With LDA, we obtain for wurtzite-type GaN with magnesium substituted on 4.17% and silicon on 4.17% of the cation sites (zero stress, one Ga44Mg2Si2N48 special quasirandom structure (SQS)) (remark: not checked against measurements) a c-axis longitudinal speed of sound under open-circuit conditions of 8.22 km s⁻¹. With r²SCAN+rVV10, we obtain for wurtzite-type AlN with zinc substituted on 8.33% and hafnium on 8.33% of the cation sites ((0001)-oriented film at -2% biaxial strain, single Al40Zn4Hf4N48 special quasirandom structure) (remark: not checked against measurements) a c-axis longitudinal speed of sound under open-circuit conditions of 9.42 km s⁻¹. With r2SCAN, we obtain for wurtzite-type GaN with zinc substituted on 16.7% and titanium on 16.7% of the cation sites ((0001)-oriented film at -2% biaxial strain, single Ga32Zn8Ti8N48 special quasirandom structure) (remark: not checked against measurements) a c-axis longitudinal speed of sound under open-circuit conditions of 7.91 km s⁻¹. Calculations on wurtzite-type AlN with beryllium substituted on 12.5% and germanium on 12.5% of the cation sites (zero stress, one Al36Be6Ge6N48 special quasirandom structure (SQS)) with r²SCAN+rVV10 yield a c-axis longitudinal speed of sound under open-circuit conditions of 10.44 km s⁻¹. Calculations on wurtzite-type AlN with calcium substituted on 16.7% and titanium on 16.7% of the cation sites ((0001)-oriented film at -1% biaxial strain, single Al32Ca8Ti8N48 special quasirandom structure) with r2SCAN (remark: not checked against measurements) yield a c-axis longitudinal speed of sound under open-circuit conditions of 9.05 km s⁻¹. Calculations on wurtzite-type Zn0.67Mg0.33O with strontium substituted on 8.33% of the cation sites (zero stress, one Zn28Mg16Sr4O48 special quasirandom structure (SQS)) with HSE06 (remark: not checked against measurements) yield a c-axis longitudinal speed of sound under open-circuit conditions of 6.49 km s⁻¹. With LDA, we obtain for wurtzite Al0.75Sc0.25N with Mg on 8.33% of the cation sites and Hf on 8.33% of the cation sites (stress-free, one quasi-random Al28Sc12Hf4Mg4N48 cell) a c-axis longitudinal speed of sound under open-circuit conditions of 7.55 km s⁻¹. With PBEsol, we obtain for wurtzite-type GaN with gadolinium substituted on 33.3% of the cation sites ((0001)-oriented film at 0% biaxial strain, single Ga32Gd16N48 special quasirandom structure) (remark: not checked against measurements) a c-axis longitudinal speed of sound under open-circuit conditions of 5.73 km s⁻¹.